hexagonal Fe6BGe2 (space group No. 189) / DFT-r2SCAN / lattice constant a: 6.289 Å / lattice constant c: 2.987 Å
Tl2HgBr4 (space group C2/m), (001) surface, 7.7 Å film / HSEsol / ionization energy: 6.42 eV
Zr3Ti2Ag (space group P4/mmm), (110) surface, 8.7 Å film / DFT-HSE06 (remark: doubtful: it includes the strain energy of another functional's geometry) / surface energy: 1.65 J/m2
tetragonal Al4NiCu3 (space group No. 123) / MACE-MPA-0 (machine-learned potential) / elastic constant C44: 81.09 GPa / highest zone-centre vibration of the computed cell: 323.4 cm⁻¹ / Poisson's ratio (Hill average): 0.380
inverse spinel magnesium indium oxide (space group No. 74), germanium substitutional on indium (Ge(In)) (6-fold site), 1 out of 8 / PET-OMat-S+D3(BJ) (machine-learned potential) / substitution energy: 0.40 eV
monoclinic Pt6Y2Si (space group No. 12) / DFT-PBEsol / bulk modulus: 186 GPa
SnSi2GeSe8 (space group C2) / MACE-MPA-0 (machine-learned potential) / transverse speed of sound in a polycrystal: 1.635 km/s / elastic Debye temperature: 175.1 K
orthorhombic ZnCu2O3 (1 0 0) surface (space group No. 59), thickness t = 7.8 Å / DFT-PBEsol / ionization energy: 4.88 eV
hexagonal Ni6Co6FeMn (space group No. 174) / DFT-PBEsol / density of states within about 0.4 eV of the Fermi level: 1.016 states/eV per atom / spin polarisation near the Fermi level: -18.16 % / largest spin moment on one atom: 2.778 μB / energy of mixing from FeCo3Ni3 and MnCo3Ni3 in the P63/m structure: -2.524 meV/atom
B19 PtV / PBEsol+DMFT / largest lasting moment of a d shell in the paramagnet: 0.480 μB / largest instantaneous moment of a d shell: 1.968 μB / mass enhancement of the quasiparticles: 1.473
tetragonal BiSn2Ba5 (space group No. 140) / optPBE-vdW / density of states within about 0.4 eV of the Fermi level: 0.534 states/eV per atom
orthorhombic Cu2TlKCl4 (0 1 0) surface (space group No. 23), thickness t = 18.4 Å / SCAN+rVV10 / ionization energy: 5.94 eV
BaTiO3 (space group Amm2), Se substituting for Ti, 1 in 6 / MACE-MPA-0+D3(BJ) (machine-learned potential) / substitution energy: 7.37 eV
In5N2As2Sb (space group Cm), (010) surface, 6.0 Å film / DFT-HSE06 / ionization energy: 5.33 eV
rhombohedral Al2PAs (space group No. 166), neutral arsenic-on-phosphorus antisite defect (As(P)), simulation box of 32 atoms / DFT-PBEsol / density of states within about 0.4 eV of the Fermi level: 0.332 states/eV per atom
Mg5ZnGeO8 (space group Immm) / DFT-PBEsol / volume: 9.9 Å³/atom
cubic Ir6ZrHfB (space group No. 216) / LAK (remark: doubtful: it includes the strain energy of another functional's geometry) / energy of mixing from Zr2Ir6B and Hf2Ir6B in the Fm-3m structure: 0.809 meV/atom
trigonal Pb2MgSe3 (10-10) surface (space group No. 164), thickness t = 7.2 Å / DFT-HSE06 / computed band gap: 1.62 eV
Ni3In2Se2 (space group R-3m), Fe substituting for Ni, 1 in 12 / r2SCAN+rVV10 / density of states within about 0.4 eV of the Fermi level: 0.425 states/eV per atom / spin polarisation near the Fermi level: -11.17 % / net spin moment of the cell: 4.767 μB / largest spin moment on one atom: 2.718 μB
Sc2AgGa2 (space group C2/m), (010) surface, 8.5 Å film / DFT-r2SCAN / surface energy: 1.51 J/m2
monoclinic Sn3Pd2Ca3 (0 1 0) surface (space group No. 12), thickness t = 11.5 Å / AM05 / density of states within about 0.2 eV of the Fermi level: 0.573 states/eV per atom
monoclinic CuRh5 (1 1 0) surface (space group No. 12), thickness t = 6.8 Å / AM05 / work function: 4.40 eV
monoclinic ScYNa2Se4 (space group No. 10) / DFT-r2SCAN / lattice constant a: 6.983 Å / lattice constant b: 4.032 Å / lattice constant c: 7.288 Å
BaAgBi (space group P-6m2) / DFT-PBEsol / computed band gap: 0.00 eV